At the r2SCAN level, AuIrSe4 [P2/m] shows a pressure derivative of the band gap of -75.7 meV/GPa, a calculated dE_g/d ln V of 3.73 eV, a calculated hydrostatic deformation potential of the lowest direct gap (dE/d ln V) of 0.27 eV and a bulk modulus of elasticity of 49.2 GPa.
At the HSE06 level, K5OBr2Cl [Immm] shows a calculated band gap of 2.48 eV.
At the r2SCAN level, WCrMnGa [F-43m] shows an occupation n_5d per W atom of 4.9, a normalized first moment of the occupied W 5d projected density of states about E_F of -3.37 eV, an occupation n_3d per Cr atom of 5.3, a normalized first moment of the occupied Cr 3d projected density of states about E_F of -2.39 eV, an occupation n_3d per Mn atom of 5.9 and a normalized first moment of the occupied Mn 3d projected density of states about E_F of -2.36 eV.
According to r²SCAN shifted to the HSE06 gap, Cs2GaH3P4O14 [P2_1/c] has a n (λ = 589 nm, E at 39° to a) of 1.56, a refractive index at 589 nm for light polarized along b of 1.57 and a n at 589 nm along the indicatrix axis 49° from the crystallographic c axis of 1.58.
At the r2SCAN level, Mg2RhAu [Fm-3m] shows an average Bader volume of Mg of 5.3 Å³, an average Bader volume of Rh of 24.9 Å³ and an average Bader volume of Au of 27.8 Å³.
At the r²SCAN+rVV10 level, Rb2In2As3 [C2/m] shows an In-5s N(E_F) per eV per In atom of 0.051, an In-5p N(E_F) per eV per In atom of 0.050, an As-4s N(E_F) per eV per As atom of 0.014 and an As-4p N(E_F) per eV per As atom of 0.11.
At the r2SCAN level, CuAu2Al2 [Pmmn] shows a ħω_p (intraband, unscreened) of 7.26 eV, a lowest bare plasma energy over all polarisations of 6.33 eV, a lowest-energy plasmon of 14.12 eV, a localized surface plasmon resonance quality factor −ε_1/ε_2 at 633 nm of 1.8, a solar absorptivity of the opaque material of 25 % and a daylight transmittance of a 10 nm film of 47 %.
According to r2SCAN, CaPd4 [I4/m] has a stiffness coefficient c11 of 172 GPa, a stiffness coefficient c12 of 90.3 GPa, a stiffness coefficient c13 of 96.0 GPa, a stiffness coefficient c33 of 157 GPa, a stiffness coefficient c44 of 52.0 GPa and a stiffness coefficient c66 of 46.6 GPa.
At the r²SCAN with spin–orbit coupling level, Fr2In4O7 [P-31m] shows a spin splitting of the valence band of 0.00 meV, a spin-splitting coefficient α_VB of 0.00 eV Å, a spin splitting of the conduction band of 0.00 meV and a conduction-band spin-splitting coefficient α of 0.00 eV Å.
At the r2SCAN level, MnNiRh2 [I-4m2] shows a heat of formation of -0.17 eV/atom.
According to r²SCAN+rVV10, Rb2Ag2PaTe4 [C2/m] has an energy above hull (E_hull) of 0.0 meV atom⁻¹, a cohesion energy of 3.70 eV/atom, a mass density of 6.24 g/cm^3 and a DFT+SOC formation energy of -0.925 eV/atom.
At the r2SCAN level, ZnO shows an energy spacing of the two uppermost valence bands of 0.00 eV.